Calculated properties

Task: estimate the r²SCAN+rVV10 with HSE06 band edges result for a fluorine interstitial (Fᵢ) in L-antimony(III) oxyfluoride (remark: further charges may be stable).
Answer: transition level above valence band (+1/-1) 1.23 eV and transition level below conduction band (+1/-1) 2.95 eV

Q: What does r2SCAN meta-GGA give for the (101) surface of TmPtAl (Pnma) (ending in TmPt over Tm)?
A: The surface energy is 1.47 J/m2.